At the r2SCAN+rVV10 level, Pca2₁ ZrO2 with 3.12% Ca on cation sites, compensated by vacancies on 1.56% of O sites (film orientation (001), biaxial strain -1%, alloy model: one Zr31CaO63 SQS, domain state: single, tensor axes: 1 = long axis, 3 = P direction from the fluorite reference) shows a clamped-ion piezoelectric constant e33 of 0.63 C/m², an internal-strain part of the piezoelectric constant e33 of -1.83 C/m² and a clamped-ion elastic constant C33 of 423 GPa.
According to r2SCAN+rVV10, polar orthorhombic (Pca21) ZrO2 with La on 12.5% of the cation sites, Ce on 6.25% of the cation sites and compensating vacancies on 3.12% of the O sites (stress-free, one quasi-random Zr26La4Ce2O62 cell, single domain, axis 1 the long one and 3 along the polarization as counted from fluorite) (remark: the polar phase is strongly distorted) has a clamped-ion piezoelectric constant e33 of 0.40 C/m², an internal-strain part of the piezoelectric constant e33 of -1.09 C/m² and a clamped-ion elastic constant C33 of 400 GPa.
According to r2SCAN+rVV10, wurtzite Ga0.75Sc0.25N containing 8.33 at.% indium relative to total cations (cell and ions relaxed to zero stress, one Ga32Sc12In4N48 SQS cell, single ferroelectric domain) has a clamped-ion piezoelectric constant e33 of -0.87 C/m², an internal-strain part of the piezoelectric constant e33 of 2.41 C/m² and a clamped-ion elastic constant C33 of 372 GPa.
According to r2SCAN+rVV10, the polar Pca2₁ phase of ZrO2 with 12.5 cat.% Ti (film orientation (001), biaxial strain -2%, alloy model: one Zr28Ti4O64 SQS, domain state: single, tensor axes: 1 = long axis, 3 = P direction from the fluorite reference) has a clamped-ion piezoelectric constant e33 of 0.70 C/m², an internal-strain part of the piezoelectric constant e33 of -1.86 C/m² and a clamped-ion elastic constant C33 of 436 GPa.
At the r2SCAN+rVV10 level, Pca2₁ ZrO2 with 12.5% Fe on cation sites, compensated by vacancies on 3.12% of O sites (no applied stress, random alloy modelled by one Zr28Fe4O62 SQS, single-domain, axis convention: 1 the longest axis, 3 parallel to P on the fluorite-referenced branch) shows a clamped-ion piezoelectric constant e33 of 0.50 C/m², an internal-strain part of the piezoelectric constant e33 of -1.98 C/m² and a clamped-ion elastic constant C33 of 418 GPa.
At the r2SCAN+rVV10 level, wurtzite ZnO with 50% Mg on the cation sublattice, the Mg atoms filling neighboring basal planes in turn (σ = 0, Zn24Mg24O48 supercell, monodomain) shows a clamped-ion piezoelectric constant e33 of -0.36 C/m², an internal-strain part of the piezoelectric constant e33 of 1.93 C/m² and a clamped-ion elastic constant C33 of 283 GPa.
At the r2SCAN+rVV10 level, wurtzite Al0.75Sc0.25N containing 4.17 at.% yttrium relative to total cations (cell and ions relaxed to zero stress, one Al34Sc12Y2N48 SQS cell, single ferroelectric domain) shows a clamped-ion piezoelectric constant e33 of -0.50 C/m², an internal-strain part of the piezoelectric constant e33 of 2.75 C/m² and a clamped-ion elastic constant C33 of 377 GPa.
According to r2SCAN+rVV10, Pca2₁ HfO2 with 3.12% Ca on cation sites, compensated by vacancies on 1.56% of O sites (film orientation (001), biaxial strain -1%, alloy model: one Hf31CaO63 SQS, domain state: single, tensor axes: 1 = long axis, 3 = P direction from the fluorite reference) has a clamped-ion piezoelectric constant e33 of 0.60 C/m², an internal-strain part of the piezoelectric constant e33 of -1.63 C/m² and a clamped-ion elastic constant C33 of 454 GPa.